NaMnP (No. 129), at 300 K / r²SCAN / lattice thermal conductivity (a): 7.5 W/(m K) / lattice thermal conductivity (b): 7.5 W/(m K) / lattice thermal conductivity (c): 3.0 W/(m K)
Cu2ZnSnSeS3 (P1) / r²SCAN / formation energy: -0.55 eV/atom